{"compound": "RbCsSc2Te4", "space_group": "P-6m2", "method": "GGA-PBEsol", "remark": "doubtful", "mean electronic relative permittivity": 8.431, "long-wavelength refractive index (mean over directions)": 2.904}
{"compound": "orthorhombic BaCaCdO₃", "space_group": "Cmcm", "method": "r²SCAN+D3(BJ)", "mean electronic relative permittivity": 4.018, "long-wavelength refractive index (mean over directions)": 2.005}
{"compound": "tetragonal ordered BaZr₀.₅Ti₀.₅N₂", "space_group": "P4mm", "method": "GGA-PBEsol", "remark": "doubtful: two programs disagree under PBEsol", "mean electronic relative permittivity": 8.613, "long-wavelength refractive index (mean over directions)": 2.935}
{"compound": "monoclinic SnPbSi₂O₈", "space_group": "C2/m", "method": "GGA-PBEsol", "remark": "doubtful", "mean electronic relative permittivity": 4.888, "long-wavelength refractive index (mean over directions)": 2.211}
{"compound": "MgInAlSe2S2", "space_group": "C2", "method": "GGA-PBEsol", "mean electronic relative permittivity": 5.644, "long-wavelength refractive index (mean over directions)": 2.376}
{"compound": "rhombohedral KPt₂Se₃", "space_group": "R-3m", "method": "r²SCAN", "remark": "doubtful", "mean electronic relative permittivity": 8.870, "long-wavelength refractive index (mean over directions)": 2.978}
{"compound": "MgCu2SiS2Te2", "space_group": "C2", "method": "EV93", "mean electronic relative permittivity": 7.851, "long-wavelength refractive index (mean over directions)": 2.802}
{"compound": "hexagonal SrCaNBr", "space_group": "P6₃mc", "method": "LDA", "mean electronic relative permittivity": 5.136, "long-wavelength refractive index (mean over directions)": 2.266, "birefringence (extraordinary less ordinary index)": -0.049}
{"compound": "B3N2P", "space_group": "C222", "method": "GGA-PBEsol", "remark": "doubtful", "mean electronic relative permittivity": 6.849, "mean lattice thermal conductivity at 300 K [W/(m K)]": 98.06, "mean lattice thermal conductivity at 300 K with a single isotope of each element [W/(m K)]": 104.3, "long-wavelength refractive index (mean over directions)": 2.617}
{"compound": "monoclinic Mg₄BiSbN₆", "space_group": "Cm", "method": "r²SCAN", "mean electronic relative permittivity": 5.764, "long-wavelength refractive index (mean over directions)": 2.401}
{"compound": "CuIn4AlS8", "space_group": "P-42m", "method": "GGA-PBEsol", "remark": "doubtful", "mean electronic relative permittivity": 7.329, "long-wavelength refractive index (mean over directions)": 2.707}
{"compound": "Ca3SrTaNbO9", "space_group": "P3m1", "method": "GGA-PBEsol", "mean electronic relative permittivity": 3.919, "long-wavelength refractive index (mean over directions)": 1.980, "birefringence (extraordinary less ordinary index)": -0.172}
{"compound": "monoclinic KRbPdO₂", "space_group": "C2/m", "method": "r²SCAN", "mean electronic relative permittivity": 4.134, "long-wavelength refractive index (mean over directions)": 2.033}
{"compound": "monoclinic La₂C₂N₄ClF", "space_group": "Pm", "method": "r²SCAN", "mean electronic relative permittivity": 4.123, "long-wavelength refractive index (mean over directions)": 2.030}
{"compound": "CuGaC4P3N", "space_group": "R3m", "method": "GAM", "mean electronic relative permittivity": 3.317, "long-wavelength refractive index (mean over directions)": 1.821, "birefringence (extraordinary less ordinary index)": -0.239}
{"compound": "orthorhombic ordered Cs₂AuSb₀.₅P₀.₅", "space_group": "Amm2", "method": "r²SCAN", "mean electronic relative permittivity": 6.271, "long-wavelength refractive index (mean over directions)": 2.504}